First-principles data

Task: estimate the GW (G₀W₀@PBE) result for CsHO in Cmc2_1 (-3% equibiaxial strain in (001)).
Answer: calculated direct band gap 6.093 eV

Task: estimate the r2SCAN+SOC result for InAlNSb in P3m1 (remark: doubtful: it includes the strain energy of another functional's geometry).
Answer: E_form -0.09 eV per atom